Computed values

With EAM (force field), we obtain for Fe₂PdNi (space group Pmm2, No. 25) a volume of 12.5 Å³/atom.
Calculations on Cd₆S₃Se₂Te (space group Cm, No. 8) with PET-MAD-S 1.6+D3(BJ) (machine-learned potential) yield a bulk modulus of 53 GPa.
Calculations on ordered LuSc₀.₅In₀.₅N₂ (space group I4̄m2, No. 119) ((110) plane strained biaxially by -2.25%) with MACE-MPA-0 (machine-learned potential) yield a volume of 12.2 Å³/atom.
Calculations on ordered PbHf₀.₅Ti₀.₅O₃ (space group P4/mmm, No. 123) (at 5 GPa) with PBEsol yield a theoretical smallest direct gap of 1.625 eV.
With PW91, we obtain for tetragonal PbTiO₃ (space group P4mm, No. 99) ((001) plane strained biaxially by -1.6%) a theoretical smallest direct gap of 2.742 eV.
With PET-OMAD-S (machine-learned potential), we obtain for W3Ge2Si4 (space group Cm) (at 4 GPa) a volume of 13.6 Å³/atom.
With PBEsol, we obtain for hcp Os (uniaxially strained by -1% along [112̄0]) a lowest optical phonon at the zone centre (negative if imaginary) of 166.3 cm⁻¹.
With PET-MAD-S 1.6 (machine-learned potential), we obtain for CuAlMo₂S₈ (space group P2, No. 3) a volume of 18.3 Å³/atom.
With rev-vdW-DF2, we obtain for ordered MoS₀.₂₅Te₁.₇₅ (space group Pm, No. 6) a hole mass (harmonic mean over directions) of 3.147 m_e.
Calculations on MnFe₂Pt₂Ni₇ (space group Pmmm, No. 47) (uniaxially strained by +2% along [001]) with PBE yield a volume of 12.2 Å³/atom.
Calculations on 4H-ZnS (initial symmetry P63mc) with PBE yield a theoretical smallest direct gap of 2.047 eV. In experiments on it, the band gap is 3.85 eV (4H).
With PBEsol, we obtain for LiInO₂ (space group I4₁/amd, No. 141) ((001) plane strained biaxially by +1.5%) (remark: doubtful) a hole mass (harmonic mean over directions) of 1.316 m_e.
Calculations on MgSeO₄ (space group Cmcm, No. 63) with SevenNet-0 (machine-learned potential) yield a volume of 12.8 Å³/atom.
With LDA, we obtain for PbCdS₂ (space group P6̄m2, No. 187) a volume of 29.0 Å³/atom.
With PBEsol, we obtain for Mg₃CTe (space group Pm3̄m, No. 221) (under biaxial strain of +2.4% in the (001) plane, other dimensions fixed) (remark: without LO-TO splitting) a highest zone-center phonon of 523 cm-1.
With PBE+D3(BJ), we obtain for SbVS4 (space group P-6m2) (spins alternating (0001) planes) a theoretical band gap of 0.00 eV.
Calculations on ordered Sr₀.₅Ca₀.₅CoO₂ (space group I4/mmm, No. 139) (under biaxial strain of +1.5% in the (110) plane, other dimensions fixed) with PBE yield a density of states within about 0.2 eV of the Fermi level of 0.663 states/eV per atom, a spin polarisation near the Fermi level of -77.41 %, a largest spin moment on one atom of 1.822 μB, an energy relative to the unstrained cell of 3.895 meV/atom and a mean in-plane stress, positive in tension of 3.298 GPa.
With PBE, we obtain for Nb₃V₃Sn₂ (space group R32, No. 155) ((0001) plane strained biaxially by +0.8%) a density of states within about 0.2 eV of the Fermi level of 1.292 states/eV per atom.
Calculations on FeCoB₂ (space group P2₁/m, No. 11) (under biaxial strain of +2.4% in the (010) plane, other dimensions fixed) with PBEsol (remark: doubtful: the average over energy may be far from the value at the Fermi level itself, and can even change the other way) yield a density of states within about 0.2 eV of the Fermi level of 0.507 states/eV per atom.
Calculations on CsRbPtI₆ (space group F4̄3m, No. 216) with r2SCAN (remark: doubtful) yield a hole mass (harmonic mean over directions) of 0.879 m_e.
With PBE, we obtain for TiCoNi₂Si₈ (space group Cmmm, No. 65) (remark: doubtful: it includes the strain energy of another functional's geometry) a formation energy of -0.24 eV/atom.
With WC, we obtain for PtNi3Ge4 (space group Cmmm) (at 6 GPa) a density of states within about 0.2 eV of the Fermi level of 0.463 states/eV per atom.
Calculations on γ-Zn₃P₂O₈ (space group P2₁/c, No. 14) (uniaxially strained by +1% along [010]) with HSE06@PBE yield a theoretical smallest direct gap of 5.791 eV.
With PBE, we obtain for TaVS5 (space group I4mm) (at 0.5 GPa) a volume of 31.6 Å³/atom.